Computed values

## c-C(CH3)(NCH3)N(CH3)Si/Ru(10-11)
optB88-vdW//rev-vdW-DF2 results
remark: the same calculation in rev-vdW-DF2 missed its lab check; a pose with a barely broken bond is lower; some starts fell apart, so it may be short-lived
formation energy relative to CH4(g), NH3(g), SiH4(g) and H2(g): 0.85 eV

## monoclinic (P21/c) HfO2 with Be on 3.12% of the cation sites and compensating vacancies on 1.56% of the O sites, stress-free, one quasi-random Hf31BeO63 cell
HSE06 results
remark: not checked against measurements
one third of the trace of the optical dielectric tensor: 4.20

## Cu in Fm-3m, A step (close-packed, with a square microfacet) on the (111) surface, unreconstructed, one layer high, from the vicinal (557) surface with terraces 12.4 Å wide
r²SCAN+rVV10 on rescaled PBEsol geometries results
remark: such dipoles came out smaller than the few measured ones
step-induced dipole moment μ per edge repeat (μ > 0 lowers the work function): 0.136 D

## gas-phase reaction HfCp2Cl2 + Si(NH2)4 → Hf(NHSi(NH2)3)CpCl2 + CpH, second reactant: a molecular model of an amino group; surface modeled: silicon nitride
PW6B95-D3(BJ)//ωB97X-D3(BJ) results
remark: not checked against measurements; the new group bends back onto the metal, which a surface may not allow
heat of reaction ΔH at 298 K: 14.5 kJ/mol

## one calcium atom on an unsupported 1H-MoS2 monolayer with two neighbouring columns of sulfur removed
HSE06+rVV10 on r²SCAN+rVV10 geometries results
remark: not checked against measurements; assumes that the spin changes freely
penetration barrier through the sheet from the landing site: 3.52 eV

## the C54 TiSi2(001) / 7 atomic planes of Ta-terminated rock-salt TaN(111) / C54 TiSi2(001) junction, listed from the bottom up, matched at 3:7:3 surface cells, strained by up to 0.4%, each crystal's close-packed rows turned from the last one's by 18° then 18°, with a the shortest axis and c the longest
PBEsol results
remark: the same calculation in r2SCAN missed its lab check; an idealized interface; a lower structure may exist
W_adh of the upper TiSi2 on TaN: 4.56 J/m²

## alpha-quartz SiO2 in P3221, Ir on Si's site, charge +1, atom: O with 1 Si at 1.69 Å and 1 Ir at 1.81 Å, 1.8 Å from the defect
PBEsol ΔSCF on r²SCAN geometries results
remark: such values missed their lab check
O 1s core-level binding energy shift from the defect-free crystal: 1.38 eV

## hydrogenated amorphous silicon carbide (SiC:H) with 42% H (modelled as Si40C44H60), one H2 molecule, at one cell's lowest site, centred 2.37 Å from the nearest atom of the undisturbed glass, closest contact H to H 2.32 Å
rev-vdW-DF2 on r²SCAN+rVV10 geometries results
remark: not checked against measurements; the glass is a bond-switching model
E(host + dissolved gas) − E(host) − E(free gas): -0.12 eV

## SiMe3(OMe) adsorbed on bare W(110), associative (non-dissociative) adsorption at 0.88 nm⁻²
RPA@PBEsol//r²SCAN+rVV10 results
remark: not checked against measurements
E_ads (negative for stable adsorption): -0.66 eV

## diamond cubic Si in Fd-3m, Pd on Si's site next to interstitial H, charge 0, spin 1/2, about C1 symmetry, nucleus: Si with 4 Si at 2.35 to 2.36 Å, 3.83 Å from the atom with the most spin
PBEsol on HSE06 geometries results
remark: the isotropic part lacks core polarization
Fermi-contact hyperfine coupling a for silicon-29: -17.5 MHz
anisotropic part b of the silicon-29 hyperfine interaction (where A∥ = a + 2b): -3.72 MHz

## 4H-silicon carbide, In incorporated on the Si sublattice, lowest-energy configuration for each charge state
HSE06 results
remark: not checked against measurements
(0/-1) charge transition level above the VBM at -1.5% hydrostatic volume change: 0.489 eV
(0/-1) charge transition level above the VBM at +1.5% hydrostatic volume change: 0.473 eV
defect level E(0/-1) − Ev, (001) biaxial strain of -2%: 0.497 eV
defect level E(0/-1) − Ev, (001) biaxial strain of +2%: 0.327 eV
(0/-1) charge transition level above the VBM at -1% strain under uniaxial stress along [100], most favorable defect orientation: 0.467 eV
(0/-1) charge transition level above the VBM at +1% strain under uniaxial stress along [100], most favorable defect orientation: 0.470 eV

## bare TiN(100) against amorphous SiO2 terminated by 4.1 OH per nm², initial uptake of bis(cyclopentadienyl)ruthenium after the inhibitor acetic acid (100 Pa; a layer with a one-molecule gap in each cell wherever it stays), precursor partial pressure 10 Pa
transition-state theory on r²SCAN+rVV10 (no better than guessing on published processes) results
remark: this method missed its lab check on sticking probabilities; first steps on ideal surfaces, not a film's selectivity; one patch of a glass that a learned potential made; the slab has a lower form; this approach missed its lab check on selectivity; uptake on TiN(100) is rough
orders of magnitude in uptake-rate ratio, TiN(100) over SiO2, at 150 °C: 16.5
orders of magnitude in uptake-rate ratio, TiN(100) over SiO2, at 250 °C: 13.6